| crystal | symmetry | system | theory | remark | result |
|---|---|---|---|---|---|
| SnBiAs2 | R3m, no. 160 | - | r2SCAN+rVV10 | doubtful: the cell is unstable against strain in DFT | elastic stiffness c11 80.17 GPa; elastic stiffness c12 40.77 GPa; elastic stiffness c13 15.55 GPa; elastic stiffness c33 44.13 GPa; elastic stiffness c44 -20.03 GPa |
| BaBiCuS3 | Cmcm, no. 63 | on the lattice of BaYCuS3 | DFT-r2SCAN | - | mean nearest-neighbor separation 2.557 angstrom; mean bond length between the Bi site and its 6 nearest neighbours 2.781 angstrom |
| Mg2LaTaO6 | R-3, no. 148 | +3% uniaxial strain along [11-20], other dimensions held | DFT-r2SCAN | - | calculated band gap 4.61 eV |
| HfV2Te4 | Cm | - | DFT-PBEsol | - | largest local magnetic moment (spin contribution) 2.040 μB |